According to transition-state theory on ωB97M(2)//PBE0-D3(BJ), the gas-phase reaction SnH3(SiMe3) → SnH2 + SiHMe3 (remark: not checked against measurements) has a log10 of the high-pressure-limit rate constant in s⁻¹ at 200 °C of -1.1, a log10 of the high-pressure-limit rate constant in s⁻¹ at 300 °C of 1.4 and a log10 of the high-pressure-limit rate constant in s⁻¹ at 400 °C of 3.2.

According to transition-state theory on r²SCAN+rVV10 with PBEsol's prefactor, a single Cu adatom at a close-packed step on the Rh(100) surface (remark: this method missed its lab check on barriers; the program warned about an electronic state; the slab's magnetism may be an artefact) has a rate constant k(25 °C) per path for descent of the step by hopping of 0.00017 s⁻¹, a rate constant k(100 °C) per path for descent of the step by hopping of 0.33 s⁻¹, a rate constant k(250 °C) per path for descent of the step by hopping of 1900 s⁻¹ and a rate constant k(400 °C) per path for descent of the step by hopping of 220000 s⁻¹.